Calculated properties

Within r2SCAN-D4/SMD//B3LYP-D4, the aqueous cleavage of the Si-Cl bond of Si(SiH3)3-Cl (a cluster model of silicon after a halogen's etch) by F⁻ (6 further explicit waters, etchant at 1 mol/L, associative path) (remark: this method missed its lab check; rough, as its top isn't a saddle) is found to have a Gibbs energy barrier at 25 °C (largest rise from the reactants or any minimum reached first) of 51.6 kJ/mol and a log10 of the Eyring rate per bond in s⁻¹ (25 °C, 1 mol/L of etchant) of 3.8.
Within a collision-limit estimate on r2SCAN-D4//PBE0-D3(BJ), the gas-phase reaction Mg(mmp)2 → Mg(mmp) + mmp (mmp: 1-methoxy-2-methyl-2-propoxo) (remark: not checked against measurements) is found to have a log10 of an upper bound on the high-pressure rate constant in s⁻¹ (200 °C) of -28.8, a log10 of an upper bound on the high-pressure rate constant in s⁻¹ (300 °C) of -20.0 and a log10 of an upper bound on the high-pressure rate constant in s⁻¹ (400 °C) of -13.8.
An In atom (bonded to 5 O; 2.84 Å from the defect) at an O vacancy (charge +2; the missing O was bonded to 1 In, 1 Ga and 1 Zn; nearest metals In at 2.8 Å, Zn at 2.9 Å, Ga at 3.1 Å, In at 3.3 Å and Ga at 3.5 Å) in amorphous phase of In-Ga-Zn-O with 2:3:1 cation stoichiometry was studied in r²SCAN (remark: such values missed their lab check, which had only other elements; a learned potential made the glass; includes a lasting rearrangement of the glass), where its quadrupole coupling C_Q of ¹¹⁵In equals 464 MHz and its field-gradient asymmetry η equals 0.58.
Within ωB97M-V//PBE0-D3(BJ), the gas-phase reaction BF3(CO) → BF3 + CO (remark: this method missed its lab check; a ligand is only loosely held) is found to have a bond dissociation enthalpy at 298 K of 7.9 kJ/mol, a Gibbs energy of reaction at 298 K and 1 bar of -24 kJ/mol, a Gibbs energy of reaction at 500 K and 1 bar of -48 kJ/mol and a Gibbs energy of reaction at 700 K and 1 bar of -72 kJ/mol.
The B<sub>Ga</sub>–P<sub>N</sub> center in gallium nitride (charge 0, atom: Ga with 3 N at 1.93 to 1.94 Å and 1 P at 2.23 Å, 2.2 Å from the defect) was studied in PBEsol ΔSCF on r2SCAN geometries (remark: such values missed their lab check, which had only other elements), where its core-level Ga 2p binding-energy shift (relative to the perfect crystal) equals -0.16 eV.
a free-standing (110) film of 2 cation layers cut from α-PbO2-type (Pbcn) TiO2 (indexed on a 4.5 × 5.5 × 4.9 Å cell, bare) was studied in HSE06 on r2SCAN+rVV10 geometries (remark: not checked against measurements; these methods wrongly put other TiO2 phases below rutile), where its energy relative to the bulk rutile (P42/mnm) phase equals 451.6 meV per cation and its energy of the crystal that it was cut from relative to the bulk rutile (P42/mnm) phase equals -6.7 meV per cation.
B on Ge's site next to a vacancy of Si in zinc-blende SiGe (F-43m) (an ordered alloy, charge 0, spin 1/2, about Cs symmetry, nucleus: Si with 4 Ge at 2.39 to 2.43 Å, 5.95 Å from the atom with the most spin, mean of 2 alike) was studied in PBEsol on HSE06 geometries, where its net spin on the atom (in its Voronoi cell) equals 0.031 electrons.
The removal of one surface atom as SiH3(g) on Si(110), with one H on each top Si atom, after adsorbing 9.6 H per nm² (1.25 nm² cell) was studied in RPBE//r2SCAN+rVV10 (remark: not checked against measurements; a rebuilt layer, which a real surface needn't reach; an upper bound), where its removal energy (at the easiest site found, with any ligands taken from the surface) equals 2.89 eV.
the splitting of an adsorbed NHNH molecule into 2 NH adspecies on Mo(321) was studied in optB88-vdW//rev-vdW-DF2 (remark: the same calculation in rev-vdW-DF2 missed its lab check), where its activation barrier from the adsorbed reactant equals 0.16 eV and its energy of the transition state relative to the gas-phase reactant equals -3.38 eV.
A C atom (bonded to H, O and 2 C) of intact adsorbed iPrOH on bare (111)-oriented copper surface (θ = 1.14 nm⁻²) was studied in r2SCAN ΔSCF on r2SCAN+rVV10 geometries, where its core-level C 1s binding energy (from the Fermi level, calibrated to one measured line) equals 286.44 eV.
B-substituted rutile TiO<sub>2</sub> (16-f.u. supercell, 2 B_Ti, 1 oxygen vacancy) (most stable of the configurations considered, sp. gr. P1, a ≤ b (ideal rutile axes), single domain at 0 K, cell fixed at its stress-free shape and volume) was studied in LDA (remark: the same calculation in r2SCAN+rVV10 missed its lab check; the cell is polar, so this may be a frozen ferroelectric's response; undoped rutile TiO2 comes out much too soft), where its permittivity between fields of ±1 MV/cm (along c) equals 79.0, its polarization induced by 1 MV/cm (along c, in the stiffer sense) equals 6.85 μC/cm², its energy density stored at 1 MV/cm (along c, in the stiffer sense) equals 3.40 J/cm³, its polarization induced by 1 MV/cm (along c, in the softer sense) equals 6.97 μC/cm² and its energy density stored at 1 MV/cm (along c, in the softer sense) equals 3.49 J/cm³.
Within transition-state theory on ωB97M-V//r2SCAN+rVV10, the reaction WCl5 → WCl4* + Cl* on amorphous Al<sub>2</sub>O<sub>3</sub> with 7.2 OH/nm² (at a gas pressure of 10 Pa, in a 1.11 nm² simulation cell) (remark: r2SCAN+rVV10 missed its lab check on sticking probabilities; a higher saddle may lie on the way; an unconfirmed saddle; includes a surface proton's move; one patch of a glass that a learned potential made; other bonds change too; the adsorbed molecule has a nearly broken bond; the product can fall back, so it assumes a further step that takes 1 s; the product is barely a minimum; the slab has a lower form; with estimated vibrations) is found to have a log10 of the net rate per site in s⁻¹, ignoring competing reactions (150 °C) of -4.4, a log10 of the net rate per site in s⁻¹, ignoring competing reactions (250 °C) of -3.4, a log10 of the net rate per site in s⁻¹, ignoring competing reactions (350 °C) of -2.8 and a log10 of the net rate per site in s⁻¹, ignoring competing reactions (450 °C) of -2.4.